## monoclinic HfO2 [No. 14], magnesium on the hafnium site next to sulfur on the oxygen site, charge -2, on the O site with 3 Hf at 2.04 to 2.14 Å, atom: Hf with 6 O at 2.04 to 2.27 Å and 1 S at 2.49 Å, 2.5 Å from the defect
r2SCAN results
ground-state Bader charge of Hf: 2.56 e
defect-induced change in the Bader charge on hafnium: -0.09 e